DFT results

Compound	Space group	Case	Functional	Remark	Result
diamond (carbon)	-	substitutional Y impurity, spin-polarized, total moment 1 μB at charge state +2 and 0 μB at charge state +1	HISS	may be a broken-symmetry spin state; the spin is unsure; from an extrapolated curve; such barriers missed their lab check, and real ones can be far lower	classical capture barrier from the configuration-coordinate curves (hole capture at charge +1) 0.02 eV
clean C54-TiSi₂(001)	-	surface Ti atom (bonded to 8 Si, and to F of the adsorbate; 0.2 Å above the adsorbate-free surface's top heavy atom) beside reacted CF (split into C (on Si and Ti) and F (on Ti)), 0.64 nm⁻² coverage	RPBE ΔSCF on r2SCAN+rVV10 geometries	its lab check passed, but had no case like this; the thin slab distorts; the surface is metastable, as it has a lower form; its calibration, in a metal, may not carry over; other products may be lower	core-level Ti 2p3/2 binding energy (from the Fermi level, calibrated to one measured line) 454.46 eV
aqueous [Bi(C6H4O2)(OH)(H2O)2]	-	roughly square pyramidal, singlet, ligand bound by 2 phenolic O; ligand, in any protonation state: catecholate	ωB97M-V/SMD//B3LYP-D4 with 12 explicit outer waters	-	total intrinsic atomic orbital charge on the outer waters -0.12 e
low-density amorphous InGaZnO₄ (4.75 g/cm³)	-	mean spectrum of 8 random O atoms, defect-free, melt-quenched sample 5, broadened by 1 eV, energy scale aligned to the experimental peak of ZnO	LAK with a full core hole on r2SCAN geometries	such values missed their lab check; a learned potential made the glass	onset of the O K-edge absorption (where the cross-section reaches 0.25 Mb) 532.13 eV; centroid of the O K-edge absorption (over 528 to 548 eV) 538.56 eV; peak energy of the O K-edge absorption (the only peak) 535.3 eV
cubic BAs	F-43m	Pt on B's site	r2SCAN with HSE06 band edges	-	zero phonon line (electron capture at charge +1) 1.19 eV; relaxation energy (electron capture at charge +1) 0.13 eV; mean phonon energy (electron capture at charge +1) 50 meV; lower bound on the Huang Rhys factor (electron capture at charge +1) 2.5; classical barrier to nonradiative capture (electron capture at charge +1) 2.25 eV; emission width at 300 K (electron capture at charge +1) 0.22 eV
interstitial hydrogen close to the interface between HfO₂ and GaN(0001)	-	0.1 Å inside GaN from interface 2, where its N face (000-1) meets HfO₂, charge +1 geometry bonded to 1 N, charge -1 geometry bonded to 2 Hf	HISS	one site in one model; one charge is only metastable; the H stays a proton, with its electrons on the stack's own atoms; the same calculation in HSE06 missed its lab check	transition level above valence band of GaN (+1/0) 4.34 eV
Mo dopant at the coincidence-site-lattice interface between Rh(111) and two stacked graphene sheets	-	area per solute 0.81 nm², commensurate at 13:16 surface cells, twist angle of 13.9°, in-plane strains of -1.6% and -1.6% in the graphene	rev-vdW-DF2	not checked against measurements; an idealized interface, with no sites tried inside the graphene	segregation energy from a substitutional site in bulk Rh (negative if bound) (most stable site) -0.36 eV
diffusion of nitrogen in bulk iridium	-	-	PBEsol	the same calculation in r2SCAN missed its lab check	migration barrier of the interstitial N 2.10 eV
antipolar Pbca phase of Hf₀.₅Zr₀.₅O₂ with Lu substituted on 6.25% of the cation sites and 1.56% of the O sites vacant for charge compensation	-	in-plane cell vectors of the polar phase's (111) plane scaled by 0% biaxial strain, own orientation of lowest energy, one special quasi-random Hf₁₅Zr₁₅Lu₂O₆₃ cell	LDA	not checked against measurements	energy relative to the polar Pca21 film -12.6 meV per formula unit
Al (aluminum)	Fm-3m, No. 225	pair of hydrogen and oxygen interstitials, 108-site cell, pair separation 2.22 Å, 2 common host neighbours, H with 4 and O with 4 Al neighbours	RPBE on rescaled r2SCAN geometries	not checked against measurements	binding energy (positive if they attract) 0.123 eV
amorphous indium gallium zinc oxide with an atomic ratio of In:Ga:Zn = 4:1:1	-	H atom (of a hydroxyl; nearest O at 0.991 and 1.77 Å; its O has Ga at 2.05 Å (which has 6 O), In at 2.26 Å (5 O), In at 2.34 Å (6 O)) at interstitial H (charge +1; as a hydroxyl; nearest metals Ga at 2.7 Å, In at 2.7 Å, In at 2.8 Å, In at 2.9 Å and In at 3.0 Å)	LAK on r2SCAN geometries	such values missed their lab check, which had only other elements; a learned potential made the glass; includes a lasting rearrangement of the glass	quadrupole coupling C_Q of ²H 0.217 MHz; field-gradient asymmetry η 0.05
Ti2N	P42/mnm	V on Ti's site, rich limits set by the pure elements or spontaneous vacancies, ignoring other compounds	PBEsol on r2SCAN geometries	not checked against measurements	solution energy (Ti-rich, V from bulk V) 0.64 eV; solution energy (N-rich, V from bulk V) -1.56 eV
wurtzite gallium nitride	-	Ca–As defect pair (Ca_Ga–As_N), charge 0, spin 1/2, about C3v symmetry, nucleus: Ga with 4 N at 1.94 to 1.95 Å, 4.52 Å from the atom with the most spin, mean of 6 alike	HSE06	the isotropic part lacks core polarization	principal ⁶⁹Ga hyperfine value (smallest in size) -3.52 MHz; principal ⁶⁹Ga hyperfine value (middle in size) -6.68 MHz; principal ⁶⁹Ga hyperfine value (largest in size) -7.04 MHz
HfO2	Pca21	C on O's site, on the O site with 4 Hf neighbours at a mean 2.18 Å, net spin 1 μB at charge +5 and 0 μB at charge +4	r²SCAN	it has rearranged away from the named sites; one charge is never the lowest (negative U); an unsure charge correction; a lower structure may be missing; such energies were too low in their lab check	vertical emission energy if radiative (electron capture at charge +5) 2.52 eV; vertical photoionization energy (hole release from charge +5) 2.42 eV
(101) face of α-cristobalite (SiO₂) bearing 4.9 single silanols (≡Si–OH) per square nanometre	-	reaction Ge-O-H* + InMe3 → Ge-O-InMe2* + CH4 (next cycle's ligand exchange; following O-H* + GeCl4 → O-GeCl3* + HCl and then O-GeCl3* + H2O → O-GeCl2(OH)* + HCl and then O-GeCl2(OH)* + H2O → O-GeCl(OH)2* + HCl and then O-GeCl(OH)2* + H2O → O-Ge(OH)3* + HCl; the grafted Ge is bonded to one O of the surface), simulation cell of area 1.63 nm²	transition-state theory on HSE06-D3(BJ)//r2SCAN+rVV10 with a ωB97M-V cluster correction	r2SCAN+rVV10 missed its lab check on barriers	log10 of the rate constant of crossing the barrier in s⁻¹ (from the adsorbed state, 300 °C) 6.2; log10 of the rate constant of crossing the barrier in s⁻¹ (from the adsorbed state, 400 °C) 7.1
rhombohedral barium titanate	-	substitutional Pt on the Ti site	DD-RSH-CAM	a further charge may be stable	lowest stable charge -2 e
amorphous InZnO_x (In/Zn = 5/1)	-	O atom (bonded to 4 In; 2.75 Å from the defect) at interstitial H (charge +1; as a hydroxyl; nearest metals In at 2.5 Å, In at 2.6 Å, In at 2.7 Å, In at 2.8 Å and Zn at 2.9 Å)	LAK on r2SCAN geometries	such values missed their lab check; a learned potential made the glass	quadrupole coupling C_Q of ¹⁷O 2.52 MHz
silicon-I	-	Ni–Sn defect pair (Niᵢ–Sn_Si), spin-polarized, total moment 1 μB at charge state +1 and 0 μB at charge state 0	HSE06	the pair isn't bound at some charges; such values missed their lab check	relaxation energy (charge +1, from the geometry of charge 0) 0.10 eV; Huang Rhys factor (charge +1, from the geometry of charge 0) 5.7; effective phonon energy (charge +1, along the +1/0 configuration coordinate) 17 meV; relaxation energy (charge 0, from the geometry of charge +1) 0.09 eV; Huang Rhys factor (charge 0, from the geometry of charge +1) 5.8; effective phonon energy (charge 0, along the +1/0 configuration coordinate) 16 meV
Si–Ge oxidation by H₂O₂(aq) in SiGe modeled as the Si(OH)₂F-GeH₃ cluster	-	stepwise oxidative pathway, 1 M etchant, 3 added explicit waters	ωB97M-V/SMD//B3LYP-D4	this method missed its lab check; ωB97M-V's barriers for Ge and SiGe are far above those from measured etch rates	gas-phase electronic part of the Gibbs energy barrier at 25 °C -11.7 kJ/mol; continuum solvation part of the Gibbs energy barrier at 25 °C 36.8 kJ/mol; zero-point part of the Gibbs energy barrier at 25 °C 3.6 kJ/mol; thermal enthalpy part of the Gibbs energy barrier at 25 °C -3.6 kJ/mol; entropic (-TΔS) part of the Gibbs energy barrier at 25 °C 60.1 kJ/mol
diffusion of subsurface Si toward the Cu(100) surface	-	silicon at 1.7 atoms/nm², subsurface-to-surface, from the lowest-energy site 2.15–4.3 Å deep to the lowest-energy surface site	rev-vdW-DF2	not checked against measurements; metastable, as a structure with a displaced host atom lies over 1 eV lower; a whole plane shifted sideways, so it may depend on the slab's size; the saddle leads to a state with a displaced host atom; not the effective barrier, as the route passes a lower minimum that would trap the atom	energy of the saddle point relative to the starting site (without zero-point energy) 0.06 eV
bixbyite indium oxide	Ia-3, No. 206	O–Ti defect pair (Oᵢ–Ti_In), charge +2, spin 1/2, on the In site with 6 O at a mean 2.19 Å, about C1 symmetry, nucleus: In with 6 O at 2.09 to 2.27 Å, 2.27 Å from the atom with the most spin	PBEsol on HSE06 geometries	-	quadrupole coupling eQVzz/h of ¹¹⁵In 238 MHz; net spin on the atom (in its Voronoi cell) -0.002 electrons
amorphous In-Ga-Zn oxide (In:Ga:Zn = 1:4:1)	-	O atom (bonded to 3 Ga and 1 Zn; 2.61 Å from the defect) at an O vacancy holding two H (charge +2; as one H on metal and a hydroxyl; the missing O was bonded to 1 In, 1 Ga and 2 Zn; nearest metals Zn at 1.9 Å, Zn at 2.0 Å, Ga at 2.2 Å, In at 2.4 Å and Ga at 3.5 Å)	r²SCAN	such values missed their lab check; a learned potential made the glass; the structure isn't a minimum in HSE06	quadrupole coupling C_Q of ¹⁷O -3.87 MHz; field-gradient asymmetry η 0.66
TiN (titanium nitride)	Fm-3m, No. 225	close-packed step with a square microfacet (A-step) on the Ti termination of the (111) surface, step one layer high on vicinal (223) (terraces 12.0 Å), unreconstructed, termination second lowest in PBEsol energy at midway chemical potentials, lowest-coordinated atom Ti with 3 neighbours, 0.33 more N atoms per period than bulk and terraces	PBEsol	such dipoles came out smaller than the few measured ones	step dipole moment per period (positive if it lowers the work function) 0.458 D
additional nickel atom in the amorphous LaAlO₃ matrix	-	total cell charge 0, mean over cells of the lowest-energy site	DD-PBE0 on r2SCAN geometries	not checked against measurements; a learned potential made the glass	solution energy (against a free Ni atom) -1.72 eV